DFT results

perovskite LaWN3, holes
functional: HSE06+SOC
Seebeck coefficient at 300 K (doping 1e+18 per cm³): 635 μV/K
Seebeck coefficient at 300 K (doping 1e+19 per cm³): 437 μV/K
Seebeck coefficient at 300 K (doping 1e+20 per cm³): 244 μV/K
Seebeck coefficient at 300 K (doping 1e+21 per cm³): 86 μV/K

ordered CuGaTe1.5S0.5 (C2)
functional: r2SCAN+SOC
remark: The undoped crystal's own electrons and holes change the coefficient by 10 μV/K or more up to 10¹⁸ per cm³ at 900 K, and the second set's often at heavier doping and lower temperature too. Those values hang on the gap, and on giving electrons and holes the same relaxation time. r2SCAN usually makes a gap too narrow. HSE06 gives these bands a gap of 1.36 eV
undoped carriers of each sign (600 K): 1.2e+16 per cm³
undoped carriers of each sign (900 K): 3.7e+17 per cm³

ordered Cd0.5Zn0.5GeP2 (I-4)
functional: r²SCAN
largest longitudinal e: 0.02 C/m²
largest longitudinal d: 0.1 pC/N
largest shear d: 1.6 pC/N
size of hydrostatic d: 0.0 pC/N
largest longitudinal g: 1.3 mV m/N
largest thickness coupling k2: 0.0 %

W3Mo (P4/mmm)
functional: PBEsol+SOC
electron phonon coupling lambda: 0.30
three lowest branches share of lambda: 24 %
superconducting temperature: 0.00 K
superconducting temperature anisotropic: 0.00 K
Sommerfeld coefficient with phonon enhancement: 5.4 mJ/(K² mol of formula units)
states of both spins at Fermi level: 0.44 per eV per atom

Cr2SiO4 (Fddd)
functional: r2SCAN+U
rms displacement along one axis at 298 K (Cr): 0.078 Å
rms displacement along one axis at 298 K (Si): 0.062 Å
rms displacement along one axis at 298 K (O): 0.083 Å

NaGdSe2 (R-3m), at 300 K
functional: r2SCAN+rVV10
median speed (heat carriers along the best direction): 1.4 km/s
median lifetime (heat carriers along the best direction): 12 ps

Ba2CuO3 (Immm)
functional: r²SCAN
mean phonon frequency (Ba): 108 cm-1
mean phonon frequency (Cu): 206 cm-1
mean phonon frequency (O): 314 cm-1

NaScP2S6 (Fdd2)
functional: r²SCAN
electronic permittivity: 4.24
ionic permittivity: 2.86
refractive index: 2.06
birefringence: 0.298
reflectance below the gap: 0.120
electronic polarisability: 31.4 Å³ per formula unit